| Formula | Symmetry | System | Method | Theoretical Eg [eV] |
|---|---|---|---|---|
| GaB3SbAs3 | R3m, #160 | at the lattice parameters of GaB3SbP3 | PBE+D3 | 0.20 |